Calculations on inverse Heusler Mn₂NiSn with LDA, by the generalised Bloch theorem yield a gain of a spin spiral over the lowest collinear order, by the generalised Bloch theorem of 0.0 meV per magnetic atom. Calculations on NiFe₂O₄ (I2₁2₁2₁, no. 24) with LDA+U, by the generalised Bloch theorem yield a gain of a spin spiral over the lowest collinear order, by the generalised Bloch theorem of 8.7 meV per magnetic atom.